Computed values

| Crystal | Space group | System | Theory | Result |
|---|---|---|---|---|
| Li3ScBr4Cl2 | No. 5 | - | DFT (r2SCAN) | effective mass of electrons 5.00 mₑ |
| MgCu2Al | No. 225 | - | DFT (r2SCAN) | ε_1 at 633 nm 9.2; dielectric loss factor ε″ at 633 nm wavelength 35 |
| Mg8RhSn2 | No. 71 | - | DFT (r2SCAN) | cell volume per atom 21.2 Å³/atom |
| C20H15AuN2Sn | No. 15 | 119Sn Mössbauer spectrum | r2SCAN+rVV10 | isomer shift at Sn nuclei (CaSnO3 or SnO2 standard) 1.29 mm/s; ΔE_Q(Sn) -3.91 mm/s; electric field gradient V_zz at Sn 47.2 ×10²¹ V/m²; EFG asymmetry (Sn) 0.00 |